Calculated properties

* monoclinic zirconium oxide (P21/c), O-site Te, 3-coordinate O site, mean O–Zr bond length 2.09 Å, spin-only moments 0 μB (charge +2) and 1 μB (charge +1), charge +1 in a higher-lying local minimum: HSE06 (remark: it has rearranged away from the named sites; one charge is never the lowest (negative U); such values missed their lab check) Franck–Condon shift dFC in charge state +2, from the geometry of charge state +1 1.55 eV, electron–phonon coupling strength (Huang–Rhys factor) in charge state +2, from the geometry of charge state +1 49, effective phonon energy ħΩ in charge state +2, along the +2/+1 configuration coordinate 28 meV, Franck–Condon shift dFC in charge state +1, from the geometry of charge state +2 1.51 eV, electron–phonon coupling strength (Huang–Rhys factor) in charge state +1, from the geometry of charge state +2 57, effective phonon energy ħΩ in charge state +1, along the +2/+1 configuration coordinate 23 meV
* α-aluminium oxide (R-3c), C in an interstitial position, net magnetization 0 μB (q = +2), 1 μB (q = +1), metastable geometry for q = +2: r2SCAN (remark: the same atoms are lower as another defect; one charge is never the lowest (negative U); from an extrapolated curve; such values missed their lab check) Franck–Condon shift dFC in charge state +1, from the geometry of charge state +2 4.82 eV, electron–phonon coupling strength (Huang–Rhys factor) in charge state +1, from the geometry of charge state +2 81
* C (Fd-3m), Ni on C's site, net spin 2 μB at charge 0 and 3 μB at charge -1: DD-r²SCAN (remark: the spin is unsure; such values missed their lab check) Franck–Condon shift dFC in charge state 0, from the geometry of charge state -1 0.19 eV, electron–phonon coupling strength (Huang–Rhys factor) in charge state 0, from the geometry of charge state -1 3.9, effective phonon energy ħΩ in charge state 0, along the 0/-1 configuration coordinate 50 meV, Franck–Condon shift dFC in charge state -1, from the geometry of charge state 0 0.20 eV, electron–phonon coupling strength (Huang–Rhys factor) in charge state -1, from the geometry of charge state 0 4.0, effective phonon energy ħΩ in charge state -1, along the 0/-1 configuration coordinate 51 meV
* 4H-carborundum, Si-site Mn, Si_h site, net magnetic moment 4 μB when the charge is -1 and 5 μB when it is -2: DD-r²SCAN (remark: such values missed their lab check) Franck–Condon shift dFC in charge state -1, from the geometry of charge state -2 0.34 eV, electron–phonon coupling strength (Huang–Rhys factor) in charge state -1, from the geometry of charge state -2 4.5, effective phonon energy ħΩ in charge state -1, along the -1/-2 configuration coordinate 66 meV, Franck–Condon shift dFC in charge state -2, from the geometry of charge state -1 0.36 eV, electron–phonon coupling strength (Huang–Rhys factor) in charge state -2, from the geometry of charge state -1 4.7, effective phonon energy ħΩ in charge state -2, along the -1/-2 configuration coordinate 70 meV
* zinc-blende Si0.5Ge0.5, Si-site Cd, ordered alloy, total magnetic moment 1 μB for q = -1 and 0 μB for q = -2: HSE06 (remark: such values missed their lab check) Franck–Condon shift dFC in charge state -1, from the geometry of charge state -2 0.09 eV, electron–phonon coupling strength (Huang–Rhys factor) in charge state -1, from the geometry of charge state -2 5.2, effective phonon energy ħΩ in charge state -1, along the -1/-2 configuration coordinate 18 meV, Franck–Condon shift dFC in charge state -2, from the geometry of charge state -1 0.14 eV, electron–phonon coupling strength (Huang–Rhys factor) in charge state -2, from the geometry of charge state -1 7.1, effective phonon energy ħΩ in charge state -2, along the -1/-2 configuration coordinate 20 meV
* monoclinic HfO2 (P21/c), Rh on Hf's site, net spin 2 μB at charge +1 and 1 μB at charge 0: HISS (remark: the spin is unsure; such values missed their lab check) Franck–Condon shift dFC in charge state +1, from the geometry of charge state 0 0.86 eV, electron–phonon coupling strength (Huang–Rhys factor) in charge state +1, from the geometry of charge state 0 24, effective phonon energy ħΩ in charge state +1, along the +1/0 configuration coordinate 28 meV, Franck–Condon shift dFC in charge state 0, from the geometry of charge state +1 0.98 eV, electron–phonon coupling strength (Huang–Rhys factor) in charge state 0, from the geometry of charge state +1 25, effective phonon energy ħΩ in charge state 0, along the +1/0 configuration coordinate 32 meV
* β-gallia, Ga-site Tc, 4-coordinate Ga site, mean Ga–O bond length 1.84 Å, spin-only moments 1 μB (charge +3) and 2 μB (charge +2), charge +2 in a higher-lying local minimum: HSE06 (remark: such values missed their lab check) Franck–Condon shift dFC in charge state +3, from the geometry of charge state +2 1.06 eV, electron–phonon coupling strength (Huang–Rhys factor) in charge state +3, from the geometry of charge state +2 24, effective phonon energy ħΩ in charge state +3, along the +3/+2 configuration coordinate 38 meV, Franck–Condon shift dFC in charge state +2, from the geometry of charge state +3 1.14 eV, electron–phonon coupling strength (Huang–Rhys factor) in charge state +2, from the geometry of charge state +3 25, effective phonon energy ħΩ in charge state +2, along the +3/+2 configuration coordinate 39 meV
* wurtzite GaN (P63mc), F on N's site next to a vacancy of Ga, net spin 1 μB at charge +2 and 2 μB at charge +1: HSE06 (remark: the spin is unsure; may be a broken-symmetry spin state; such values missed their lab check) Franck–Condon shift dFC in charge state +2, from the geometry of charge state +1 0.61 eV, electron–phonon coupling strength (Huang–Rhys factor) in charge state +2, from the geometry of charge state +1 16, effective phonon energy ħΩ in charge state +2, along the +2/+1 configuration coordinate 33 meV, Franck–Condon shift dFC in charge state +1, from the geometry of charge state +2 0.47 eV, electron–phonon coupling strength (Huang–Rhys factor) in charge state +1, from the geometry of charge state +2 12, effective phonon energy ħΩ in charge state +1, along the +2/+1 configuration coordinate 31 meV
* α-quartz silicon(IV) oxide, Cu in an interstitial position, net magnetization 1 μB (q = 0), 0 μB (q = -1), metastable geometry for q = -1: HISS (remark: one charge is never the lowest (negative U); such values missed their lab check) Franck–Condon shift dFC in charge state 0, from the geometry of charge state -1 1.59 eV, electron–phonon coupling strength (Huang–Rhys factor) in charge state 0, from the geometry of charge state -1 45, effective phonon energy ħΩ in charge state 0, along the 0/-1 configuration coordinate 30 meV, Franck–Condon shift dFC in charge state -1, from the geometry of charge state 0 1.70 eV, electron–phonon coupling strength (Huang–Rhys factor) in charge state -1, from the geometry of charge state 0 43, effective phonon energy ħΩ in charge state -1, along the 0/-1 configuration coordinate 34 meV
* diamond cubic Si (Fd-3m), C on Si's site next to Zn on Si's site, net spin 1 μB at charge -1 and 0 μB at charge -2: r2SCAN (remark: such values missed their lab check) Franck–Condon shift dFC in charge state -1, from the geometry of charge state -2 0.06 eV, electron–phonon coupling strength (Huang–Rhys factor) in charge state -1, from the geometry of charge state -2 2.8, effective phonon energy ħΩ in charge state -1, along the -1/-2 configuration coordinate 21 meV, Franck–Condon shift dFC in charge state -2, from the geometry of charge state -1 0.10 eV, electron–phonon coupling strength (Huang–Rhys factor) in charge state -2, from the geometry of charge state -1 4.2, effective phonon energy ħΩ in charge state -2, along the -1/-2 configuration coordinate 25 meV
* β-trisilicon tetranitride, N-site Sb, 3-coordinate N site, mean N–Si bond length 1.74 Å, spin-only moments 1 μB (charge +3) and 0 μB (charge +2), charge +2 in a higher-lying local minimum: DD-r²SCAN (remark: it has rearranged away from the named sites; such values missed their lab check) Franck–Condon shift dFC in charge state +3, from the geometry of charge state +2 0.83 eV, electron–phonon coupling strength (Huang–Rhys factor) in charge state +3, from the geometry of charge state +2 19, effective phonon energy ħΩ in charge state +3, along the +3/+2 configuration coordinate 36 meV, Franck–Condon shift dFC in charge state +2, from the geometry of charge state +3 0.88 eV, electron–phonon coupling strength (Huang–Rhys factor) in charge state +2, from the geometry of charge state +3 19, effective phonon energy ħΩ in charge state +2, along the +3/+2 configuration coordinate 38 meV
* indium gallium zinc oxide (P2/m), O vacancy next to Zn-site Mg, ordered cations, at the O site with nearest neighbours 3 In + 1 Zn (d_avg = 2.12 Å), spin moment 0 μB in the +2 charge state and 1 μB in the +1 charge state: DD-r²SCAN (remark: one charge is never the lowest (negative U); the pair isn't bound at some charges; from an extrapolated curve; such values missed their lab check) Franck–Condon shift dFC in charge state +1, from the geometry of charge state +2 0.93 eV, electron–phonon coupling strength (Huang–Rhys factor) in charge state +1, from the geometry of charge state +2 38
* wurtzite aluminium nitride (P63mc), Al-site Ru, net magnetization 1 μB (q = 0), 2 μB (q = -1): DD-r²SCAN (remark: the spin is unsure; such values missed their lab check) Franck–Condon shift dFC in charge state 0, from the geometry of charge state -1 0.73 eV, electron–phonon coupling strength (Huang–Rhys factor) in charge state 0, from the geometry of charge state -1 9.1, effective phonon energy ħΩ in charge state 0, along the 0/-1 configuration coordinate 72 meV, Franck–Condon shift dFC in charge state -1, from the geometry of charge state 0 0.75 eV, electron–phonon coupling strength (Huang–Rhys factor) in charge state -1, from the geometry of charge state 0 9.6, effective phonon energy ħΩ in charge state -1, along the 0/-1 configuration coordinate 70 meV
* wurtzite ZnO (P63mc), vacancy of O next to interstitial H, net spin 0 μB at charge +3 and 1 μB at charge +2, in a metastable form at charge +3: r2SCAN (remark: one charge is never the lowest (negative U); the pair isn't bound at some charges; from an extrapolated curve; such values missed their lab check) Franck–Condon shift dFC in charge state +2, from the geometry of charge state +3 0.97 eV
* bixbyite indium sesquioxide (Ia-3), H in an interstitial position next to an O vacancy, net magnetization 1 μB (q = +2), 0 μB (q = +1), metastable geometry for q = +2: r2SCAN (remark: one charge is never the lowest (negative U); the pair isn't bound at some charges; from an extrapolated curve; such values missed their lab check) Franck–Condon shift dFC in charge state +2, from the geometry of charge state +1 2.58 eV, Franck–Condon shift dFC in charge state +1, from the geometry of charge state +2 1.36 eV
* α-germanium, H in an interstitial position, net magnetization 1 μB (q = 0), 0 μB (q = -1), metastable geometry for q = 0: HISS (remark: one charge is never the lowest (negative U); such values missed their lab check) Franck–Condon shift dFC in charge state 0, from the geometry of charge state -1 0.15 eV, electron–phonon coupling strength (Huang–Rhys factor) in charge state 0, from the geometry of charge state -1 10, effective phonon energy ħΩ in charge state 0, along the 0/-1 configuration coordinate 14 meV, Franck–Condon shift dFC in charge state -1, from the geometry of charge state 0 0.22 eV, electron–phonon coupling strength (Huang–Rhys factor) in charge state -1, from the geometry of charge state 0 12, effective phonon energy ħΩ in charge state -1, along the 0/-1 configuration coordinate 18 meV